Calculated properties

Formula  Space group  System  Functional  Remark  Result
Sr4Sb2O  I4/mmm, No. 139  fixed Ba4Sb2O cell  DFT-PBE  -  mean nearest-neighbour distance 3.047 angstrom; average Sr-site bond length (first coordination sphere) 2.785 angstrom
LaLi  Pm-3m, No. 221  -  DFT (LDA)  without LO-TO splitting  highest phonon wavenumber at q = 0 (without LO–TO splitting) 320 cm⁻¹
In3PAsSb  Cm, No. 8  -  PBE+D4  -  θD from elastic constants 230.8 K
Nb7Fe6 mu phase  -  -  DFT-r2SCAN  -  calculated band gap 0.00 eV
Ga5AlN6  Cm, No. 8  -1.2% isotropic strain within the (001) plane  GFN1-xTB (tight binding)  -  E_strain 2.537 meV/atom; mean in-plane stress (negative in compression) -2.659 GPa
FeAl2  I4/mmm, No. 139  fixed RuAl2 cell  DFT-PBEsol  -  elastic stiffness coefficient c44 128.0 GPa; Voigt-Reuss-Hill Poisson ratio ν_VRH 0.187; longitudinal sound speed in the polycrystalline material 6.935 km/s; transverse sound velocity vt of the polycrystalline aggregate 4.305 km/s; θD from elastic constants 590.8 K
HfSiC2  P3m1, No. 156  -  PET-OMat-S (machine-learned potential)  without LO-TO splitting  highest phonon wavenumber at q = 0 (without LO–TO splitting) 774 cm⁻¹
Zr2PtCu  P4/mmm  -  PET-OMat-S (machine-learned potential)  without LO-TO splitting  highest phonon wavenumber at q = 0 (without LO–TO splitting) 216 cm⁻¹